When an In atom (bonded to 4 O and 1 H; to 5 O without the defect; 2.07 Å from the defect) at an O vacancy holding two H (charge 0; as two H on metals; the missing O was bonded to 1 In, 1 Ga and 1 Zn; nearest metals Ga at 1.8 Å, Zn at 1.9 Å, In at 2.2 Å, Ga at 3.2 Å and Ga at 3.5 Å) in amorphous In-Ga-Zn oxide (In:Ga:Zn = 3:2:1) is calculated with LAK on r²SCAN geometries (remark: such values missed their lab check, which had only other elements; a learned potential made the glass), the quadrupole coupling C_Q of ¹¹⁵In is -178 MHz.
When Co on the Zr site (Co(Zr)) in baddeleyite (ZrO2) (charge +2, spin 5/2, about C1 symmetry, nucleus: O with 1 Co at 1.73 Å and 2 Zr at 2.26 Å, 1.73 Å from the atom with the most spin) is calculated with PBEsol on HSE06 geometries (remark: a lower, rearranged state exists; the ground state is unsure; another electronic state than HSE06's), the isotropic ¹⁷O hyperfine coupling a is -5.13 MHz, the axial ¹⁷O hyperfine coupling b (A∥ = a + 2b) is -6.67 MHz, the quadrupole coupling eQVzz/h of ¹⁷O is -2.82 MHz and the net spin on the atom (in its Voronoi cell) is 0.434 electrons.